First-principles data

When orthorhombic La4Al5Br2 (space group Cmmm) (r2SCAN structure, axes c < a < b) is calculated with PBEsol + Boltzmann transport with a constant mean free path (remark: the same calculation in r2SCAN missed its lab check; so anisotropic that a polycrystal's value can lie far from the mean), the Hall carrier concentration n_H at 295 K (from the magnitude of the mean R_H) is 1.74 ×10²² cm⁻³ and the μ_Hall/ℓ (T = 295 K, MFP ℓ in nm) is 0.794 cm2/V·s. We ran r2SCAN + Boltzmann transport with a constant mean free path on rocksalt LaSb (space group Fm-3m) (r2SCAN structure) (remark: this method missed its lab check; without dispersion, so weakly bound layers or chains may lie too far apart; its Fermi surface is small, so slight doping could change this greatly; the bands' parts of the mean Hall coefficient nearly cancel, so unequal scattering could change even its sign) and found that its Hall carrier concentration n_H at 295 K (from the magnitude of the mean R_H) is 0.0644 ×10²² cm⁻³ and its μ_Hall/ℓ (T = 295 K, MFP ℓ in nm) is 3.17 cm2/V·s.